{"compound": "KSrCu₂F₈", "space_group": "I4̄, No. 82", "method": "DFT-r2SCAN", "volume [Å³ per atom]": 13.7}
{"compound": "CaPdPtGa₂", "space_group": "I4̄m2, No. 119", "method": "DFT-r2SCAN", "volume [Å³ per atom]": 18.6}
{"compound": "K₂Au₂ThSe₄", "space_group": "C2/m, No. 12", "method": "r²SCAN+rVV10", "volume [Å³ per atom]": 26.7}
{"compound": "Ca3Pd5Ga6", "space_group": "Pmmn", "method": "DFT-r2SCAN", "volume [Å³ per atom]": 18.2}
{"compound": "Y2Ta4Ga3N3", "space_group": "C2/c", "method": "DFT-r2SCAN", "volume [Å³ per atom]": 15.1}
{"compound": "La2IrS", "space_group": "R-3m", "method": "r²SCAN+rVV10", "volume [Å³ per atom]": 26.1}
{"compound": "CaY2O4", "space_group": "Pnma", "method": "DFT-r2SCAN", "volume [Å³ per atom]": 13.8}
{"compound": "Hf₂TiPd₉", "space_group": "P4/mmm, No. 123", "method": "DFT-r2SCAN", "volume [Å³ per atom]": 15.4}
{"compound": "Rh₇Ir₂", "space_group": "P3̄1m, No. 162", "method": "DFT-r2SCAN", "volume [Å³ per atom]": 13.8}
{"compound": "NiAl₂", "space_group": "I4/mcm, No. 140", "method": "DFT-r2SCAN", "volume [Å³ per atom]": 13.6}
{"compound": "La₅CuBi₃", "space_group": "P6₃/mcm, No. 193", "method": "r²SCAN+rVV10", "volume [Å³ per atom]": 31.1}
{"compound": "Ag₅Te₆", "space_group": "C2/m, No. 12", "method": "r²SCAN+rVV10", "volume [Å³ per atom]": 25.9}
{"compound": "YMgCu", "space_group": "Cmcm, No. 63", "method": "DFT-r2SCAN", "volume [Å³ per atom]": 21.2}
{"compound": "PtAu3", "space_group": "P-6m2", "method": "DFT-r2SCAN", "volume [Å³ per atom]": 16.9}
{"compound": "Y₂(SeO₄)₃", "space_group": "R3̄c, No. 167", "method": "DFT-r2SCAN", "volume [Å³ per atom]": 19.4}
{"compound": "CsK₂TiF₆", "space_group": "P2₁/c, No. 14", "method": "r²SCAN+U", "volume [Å³ per atom]": 18.8}